Computed values

Cl<sub>2</sub>Li<sub>5</sub>S<sub>4</sub>Ta (space group Amm2, #38); HSE06; E<sub>form</sub> -1.50 eV atom⁻¹
F<sub>11</sub>Mn<sub>2</sub>Tl<sub>7</sub> (space group Amm2, #38); r2SCAN+U; magnetization M 0.00 μB/atom